DFT results

Calculations on AgBr4 (C2/m, no. 12) with rev-vdW-DF2 (remark: doubtful) yield an average DOS within approximately ±0.2 eV of the Fermi level of 0.532 states/eV per atom. Calculations on PbMgNaCs (Ama2, no. 40) (+0.75% uniaxial strain along [001]) with HSE06 (remark: doubtful: the average over energy may be far from the value at the Fermi level itself, and can even change the other way) yield an average DOS within approximately ±0.2 eV of the Fermi level of 0.208 states/eV per atom.